formula; symmetry; system; functional; remark; net magnetization [μB/atom]
Re₄Ta₃Zr; R3m, no. 160; -; r2SCAN meta-GGA; -; 0.0
ReWZr; Imma, no. 74; -; r2SCAN meta-GGA; -; 0.0
Al₂Mg₅Te₈; I-4m2, no. 119; -; r2SCAN+rVV10; -; 0.0
Pa2HfSiN2; I41/amd; -; r2SCAN meta-GGA; -; 0.0
InNb₃; Pm-3n, no. 223; -; r2SCAN meta-GGA; -; 0.0
MgNb2O4; Pbcm; -; GGA-PBEsol; -; 0.0
Ca3Hf2O7; Cmc21; -; r2SCAN meta-GGA; -; 0.0
LiGa2VN4; Pmn21; -; GGA-PBEsol; -; 0.0
Fe₂LaRaO₅; P4/mmm, no. 123; -; r2SCAN+U; -; 0.0
Ti4Co2O; Fd-3m; -; r2SCAN meta-GGA; -; 0.0
RuY₄As₃; Pm-3m, no. 221; -; r2SCAN meta-GGA; -; 0.1
ordered In₀.₇₅Ga₀.₂₅N; I-42m, no. 121; -; r2SCAN meta-GGA; -; 0.0
Ti₄Pb₄SrBa₇O₂₄; P-43m, no. 215; -; r2SCAN meta-GGA; -; 0.0
Al₂ZnNi; P4/mmm, no. 123; -; r2SCAN meta-GGA; -; 0.0
Fe₃Mn₂Si; P6₃/mmc, no. 194; -; r2SCAN meta-GGA; the magnetic order is undecided; 0.0
In₅Ir₂Hf₄; P2/m, no. 10; -; r2SCAN meta-GGA; -; 0.0
FeAl; Pm-3m; no spin; r2SCAN meta-GGA; -; 0.0
InCd₃NS₃; Cm, no. 8; -; r2SCAN+rVV10; -; 0.0
W₉Nb; R-3m, no. 166; -; r2SCAN meta-GGA; -; 0.0
InPd₅Te₂; I4/mmm, no. 139; -; r2SCAN meta-GGA; -; 0.0
Hf3In; Pm-3m; -; r2SCAN meta-GGA; -; 0.0
antimony sesquioxide; R-3c, no. 167; -; r2SCAN meta-GGA; -; 0.0
VMgO₂; I4₁/amd, no. 141; -; r2SCAN meta-GGA; -; 0.0
AlTi₃N; Pm-3m, no. 221; -; r2SCAN meta-GGA; -; 0.0
InHf₂B; P6₃/mmc, no. 194; -; r2SCAN meta-GGA; -; 0.0
ZnCr4AsS4; P3m1; -; r2SCAN meta-GGA; the magnetic order is undecided; 0.0
OsHf₂Mg; Fm-3m, no. 225; -; r2SCAN meta-GGA; -; 0.0
tellurium(VI) oxide; Pnma, no. 62; -; r2SCAN+rVV10; -; 0.0
tricopper silicide; P6₃/mmc, no. 194; -; r2SCAN meta-GGA; -; 0.0
KLiSi4N6; Cm; -; r2SCAN meta-GGA; -; 0.0
InCdMgBiO₆; R3, no. 146; -; r2SCAN meta-GGA; -; 0.0
Sr2InSbO6; P21/c; -; r2SCAN meta-GGA; -; 0.0